{"formula": "V2FeGe", "sg": "P21/m", "xc": "DFT (r2SCAN)", "volume [Å³ per atom]": 13.0}
{"formula": "AcDyRb2Se4", "sg": "P2/m", "xc": "r²SCAN+rVV10", "nearest neighbours (Dy–Se) [Å]": 2.90, "nearest neighbours (Ac–Se) [Å]": 3.08, "nearest neighbours (Rb–Se) [Å]": 3.38}
{"formula": "C15H6F3NO6S", "sg": "P-1", "xc": "r²SCAN+rVV10", "nearest neighbours (H–O) [Å]": 0.99, "nearest neighbours (C–H) [Å]": 1.08, "nearest neighbours (C–N) [Å]": 1.16, "nearest neighbours (C–O) [Å]": 1.23, "nearest neighbours (C–F) [Å]": 1.33, "nearest neighbours (C–C) [Å]": 1.37}
{"formula": "In4La5Sr", "sg": "P4/mmm", "xc": "DFT (r2SCAN)", "computed band gap [eV]": 0.00}